- Ag2CdGaF8 in P2/m: r²SCAN shifted to the HSE06 gap static refractive index n(0) 2.14, ε∞ 4.56, n at 589 nm 1.47, birefringence in the long-wavelength limit 1.326, birefringence Δn at 589 nm 0.589, photon energy at which the direct absorption coefficient reaches 1 μm⁻¹ 0.97 eV
- CoLuRbO3 in Cmcm: r²SCAN+U shifted to the HSE06 gap static refractive index n(0) 1.84, ε∞ 3.38, n at 589 nm 1.88, birefringence in the long-wavelength limit 0.110, birefringence Δn at 589 nm 0.125, Abbe number (νd) 30
- C10H10N4 in P-1: r²SCAN+rVV10 shifted to the HSE06 gap static refractive index n(0) 1.83, ε∞ 3.34, n at 589 nm 1.89, birefringence in the long-wavelength limit 0.577, birefringence Δn at 589 nm 0.674, Abbe number (νd) 17
- manganese thiophosphate in P-31m: r²SCAN+rVV10 shifted to the HSE06 gap static refractive index n(0) 2.44, ε∞ 5.96, n at 589 nm 2.57, birefringence in the long-wavelength limit 0.319, birefringence Δn at 589 nm 0.381, Abbe number (νd) 14
- HgCsBr2F in P21/m: r²SCAN+rVV10 shifted to the HSE06 gap static refractive index n(0) 1.88, ε∞ 3.52, n at 589 nm 1.94, birefringence in the long-wavelength limit 0.127, birefringence Δn at 589 nm 0.143, Abbe number (νd) 18
- Pb4SeCl6 in Cm: r²SCAN shifted to the HSE06 gap + spin-orbit coupling static refractive index n(0) 2.46, ε∞ 6.06, n at 589 nm 2.69, birefringence in the long-wavelength limit 0.057, birefringence Δn at 589 nm 0.084, photon energy at which the direct absorption coefficient reaches 1 μm⁻¹ 2.46 eV
- anatase-type zirconium oxide in I41/amd: r²SCAN shifted to the HSE06 gap static refractive index n(0) 1.96, ε∞ 3.83, n at 589 nm 1.99, birefringence in the long-wavelength limit 0.019, birefringence Δn at 589 nm 0.024, Abbe number (νd) 39; vs experiment: ZrO2 (baddeleyite, P21/c): size of the birefringence = 0.07 (single crystal, at 589 nm); ZrO2 (phase not stated): refractive index = 2.05, electronic permittivity = 4.8 (refractive index squared)
- RhCaIO6 in P-31c: r²SCAN shifted to the HSE06 gap static refractive index n(0) 2.09, ε∞ 4.37, n at 589 nm 2.17, birefringence in the long-wavelength limit 0.256, birefringence Δn at 589 nm 0.314, Abbe number (νd) 17
- Mn2TlCl5 in Cmcm: r²SCAN+U+rVV10 shifted to the HSE06 gap static refractive index n(0) 1.92, ε∞ 3.69, n at 589 nm 1.96, birefringence in the long-wavelength limit 0.027, birefringence Δn at 589 nm 0.030, Abbe number (νd) 31
- CdCa3N in Pm-3m: r²SCAN shifted to the HSE06 gap static refractive index n(0) 5.14, ε∞ 26.4, n at 589 nm 2.33, photon energy at which the direct absorption coefficient reaches 1 μm⁻¹ 0.57 eV, computed blueshift of the absorption onset from the bandgap 0.10 eV, photon energy at which the direct absorption coefficient reaches 10 μm⁻¹ 0.65 eV
- Y2GdN3 in P-3m1: r²SCAN shifted to the HSE06 gap static refractive index n(0) 3.01, ε∞ 9.06, n at 589 nm 3.02, birefringence in the long-wavelength limit 0.014, birefringence Δn at 589 nm 0.005, photon energy at which the direct absorption coefficient reaches 1 μm⁻¹ 1.17 eV
- PaY2Li2Se6 in C2/m: r²SCAN+rVV10 shifted to the HSE06 gap static refractive index n(0) 2.40, ε∞ 5.78, n at 589 nm 2.62, birefringence in the long-wavelength limit 0.154, birefringence Δn at 589 nm 0.282, photon energy at which the direct absorption coefficient reaches 1 μm⁻¹ 1.88 eV
- HoNaK2Cl6 in P21/c: r²SCAN+rVV10 shifted to the HSE06 gap static refractive index n(0) 1.65, ε∞ 2.71, n at 589 nm 1.67, birefringence in the long-wavelength limit 0.003, birefringence Δn at 589 nm 0.003, Abbe number (νd) 46
- Cs2PdI2Br2 in Pmm2: r²SCAN+rVV10 shifted to the HSE06 gap static refractive index n(0) 1.86, ε∞ 3.45, n at 589 nm 1.95, birefringence in the long-wavelength limit 0.262, birefringence Δn at 589 nm 0.360, photon energy at which the direct absorption coefficient reaches 1 μm⁻¹ 2.88 eV
- Tl3Ho2BiTe6 in C2/m: r²SCAN+rVV10 shifted to the HSE06 gap static refractive index n(0) 3.43, ε∞ 11.8, n at 589 nm 4.56, birefringence in the long-wavelength limit 0.086, birefringence Δn at 589 nm 0.473, photon energy at which the direct absorption coefficient reaches 1 μm⁻¹ 1.68 eV
- rubidium bromate in R3m: r²SCAN shifted to the HSE06 gap static refractive index n(0) 1.73, ε∞ 3.01, n at 589 nm 1.76, birefringence in the long-wavelength limit 0.209, birefringence Δn at 589 nm 0.226, Abbe number (νd) 37
- ordered Rb0.5K0.5ClF4 in I-4: r²SCAN shifted to the HSE06 gap static refractive index n(0) 1.64, ε∞ 2.70, n at 589 nm 1.67, birefringence in the long-wavelength limit 0.402, birefringence Δn at 589 nm 0.434, Abbe number (νd) 33
- ZrAuF6 in P-1: r²SCAN+rVV10 shifted to the HSE06 gap static refractive index n(0) 1.64, ε∞ 2.68, n at 589 nm 1.67, birefringence in the long-wavelength limit 0.113, birefringence Δn at 589 nm 0.145, Abbe number (νd) 19
- CoI2·2H2O in P-1: r²SCAN+U+rVV10 shifted to the HSE06 gap static refractive index n(0) 1.92, ε∞ 3.68, n at 589 nm 1.98, birefringence in the long-wavelength limit 0.152, birefringence Δn at 589 nm 0.183, Abbe number (νd) 20
- C2H10MgN8O4 in P21/c: r²SCAN+rVV10 shifted to the HSE06 gap static refractive index n(0) 1.62, ε∞ 2.64, n at 589 nm 1.64, birefringence in the long-wavelength limit 0.252, birefringence Δn at 589 nm 0.266, Abbe number (νd) 50
- HgWO4 in C2/c: r²SCAN shifted to the HSE06 gap static refractive index n(0) 2.17, ε∞ 4.72, n at 589 nm 2.24, birefringence in the long-wavelength limit 0.235, birefringence Δn at 589 nm 0.265, Abbe number (νd) 25
- TaK3Po4 in I-43m: r²SCAN+rVV10 shifted to the HSE06 gap static refractive index n(0) 2.59, ε∞ 6.72, n at 589 nm 3.08, photon energy at which the direct absorption coefficient reaches 1 μm⁻¹ 1.55 eV, computed blueshift of the absorption onset from the bandgap 0.00 eV, photon energy at which the direct absorption coefficient reaches 10 μm⁻¹ 2.04 eV
- Ti3PdSr4O12 in P-1: r²SCAN shifted to the HSE06 gap static refractive index n(0) 2.39, ε∞ 5.70, n at 589 nm 2.56, birefringence in the long-wavelength limit 0.025, birefringence Δn at 589 nm 0.063, photon energy at which the direct absorption coefficient reaches 1 μm⁻¹ 2.59 eV
- ScBaLiBr6 in P-31c: r²SCAN+rVV10 shifted to the HSE06 gap static refractive index n(0) 1.83, ε∞ 3.36, n at 589 nm 1.88, birefringence in the long-wavelength limit 0.001, birefringence Δn at 589 nm 0.002, Abbe number (νd) 26
- VZnF5 in C2/c: r²SCAN+U shifted to the HSE06 gap static refractive index n(0) 1.53, ε∞ 2.34, n at 589 nm 1.54, birefringence in the long-wavelength limit 0.073, birefringence Δn at 589 nm 0.078, Abbe number (νd) 60
- C22H22N4NiO4 in P-1: r²SCAN+rVV10 shifted to the HSE06 gap static refractive index n(0) 1.72, ε∞ 2.98, n at 589 nm 1.77, birefringence in the long-wavelength limit 0.169, birefringence Δn at 589 nm 0.188, Abbe number (νd) 20
- Tb2SrS4 in Pnma: r²SCAN shifted to the HSE06 gap static refractive index n(0) 2.34, ε∞ 5.49, n at 589 nm 2.47, birefringence in the long-wavelength limit 0.053, birefringence Δn at 589 nm 0.066, photon energy at which the direct absorption coefficient reaches 1 μm⁻¹ 3.39 eV
- Rb5SiO5H in C2/m: r²SCAN shifted to the HSE06 gap static refractive index n(0) 1.61, ε∞ 2.59, n at 589 nm 1.63, birefringence in the long-wavelength limit 0.007, birefringence Δn at 589 nm 0.009, Abbe number (νd) 48
- TlK2AsCl6 in R3: r²SCAN shifted to the HSE06 gap + spin-orbit coupling static refractive index n(0) 2.00, ε∞ 3.99, n at 589 nm 2.14, birefringence in the long-wavelength limit 0.018, birefringence Δn at 589 nm 0.026, photon energy at which the direct absorption coefficient reaches 1 μm⁻¹ 2.57 eV
- C32H28Br2CuN4 in P-1: r²SCAN+rVV10 shifted to the HSE06 gap static refractive index n(0) 1.83, ε∞ 3.34, n at 589 nm 1.88, birefringence in the long-wavelength limit 0.195, birefringence Δn at 589 nm 0.205, Abbe number (νd) 19
- ordered In0.25Al0.75As in P-43m: r²SCAN shifted to the HSE06 gap static refractive index n(0) 2.94, ε∞ 8.65, n at 589 nm 3.33, photon energy at which the direct absorption coefficient reaches 1 μm⁻¹ 2.18 eV, computed blueshift of the absorption onset from the bandgap 0.00 eV, photon energy at which the direct absorption coefficient reaches 10 μm⁻¹ 3.04 eV
- SrPaUS6 in P-31c: r²SCAN+rVV10 shifted to the HSE06 gap static refractive index n(0) 2.37, ε∞ 5.60, n at 589 nm 2.53, birefringence in the long-wavelength limit 0.212, birefringence Δn at 589 nm 0.277, photon energy at which the direct absorption coefficient reaches 1 μm⁻¹ 3.00 eV